DFT results

Task: estimate the GGA-PBEsol result for VSn2O6 (P42/mnm) (cell parameters taken from MoSn2O6).
Answer: net magnetization 0.11 Bohr magnetons per atom

Q: What does LDA give for MgSn2Zn3O6 (P4mm)?
A: The harmonic average of the effective mass of holes over crystal directions is 0.845 m_e.

Task: estimate the PET-OMat-S (machine-learned potential) result for CrTi2HfN4 (Cmmm).
Answer: E_f -1.43 eV/atom

Q: What does GGA-PBEsol give for Zn2GaBiO6 (R3) (remark: without LO-TO splitting)?
A: The highest optical phonon frequency at Γ is 607 cm-1.

Q: What does mBEEF give for WTa3Co7Cu (P3m1)?
A: The net magnetization is 0.78 Bohr magnetons per atom.

Task: estimate the HSE result for RbCdBiBr6 (P312) (cell parameters taken from CsCdBiBr6).
Answer: calculated E_g 4.39 eV

Q: What does LC-ωPBE give for ZnSe (P63mc)?
A: The calculated E_g is 6.90 eV.
In experiments on ZnSe (zincblende, F-43m), the band gap is 2.7 eV (298 K).

Task: estimate the SG4 result for CuLi2IrH6 (P-3m1) (remark: without LO-TO splitting).
Answer: highest optical phonon frequency at Γ 2013 cm-1

Task: estimate the GGA-PBEsol result for LaTaN2O (Fmmm) (initial structure: Fmmm).
Answer: E_f -2.08 eV/atom

Task: estimate the TASK result for NaCuCdS2 (P3m1) (at 4.5 GPa).
Answer: electron effective mass m* 0.27 m_e

Task: estimate the r²SCAN result for A15 V3Ir (strained +3% in shear between [110] and [001]).
Answer: mean nearest-neighbour distance 2.446 Å, d_min(Ir–first shell) 2.640 Å and maximum first-shell Ir–neighbour separation r_max 2.684 Å

Task: estimate the r²SCAN result for Si2CP4 (Aea2) (strained +5.4% in shear between [010] and [100]).
Answer: strain energy per atom 1.195 meV atom⁻¹ and shearing stress 0.344 GPa

Q: What does r2SCAN+D3(BJ) give for C7H12Cl6N6O6 (C2) (under 3 GPa)?
A: The lowest ω_opt(Γ) (< 0 if imaginary) is 54.40 cm-1.

Q: What does r²SCAN give for PtCu3 (Pm-3m)?
A: The cell volume per atom is 12.5 Å^3/atom.

Task: estimate the HSE06+D3(BJ) result for C12H10Cl2CdN2O4 (P-1) (remark: doubtful).
Answer: electron effective mass m* 6.00 m_e

Task: estimate the r²SCAN result for Sc6BC (P2/m).
Answer: average DOS within approximately ±0.2 eV of the Fermi level 1.043 states/eV per atom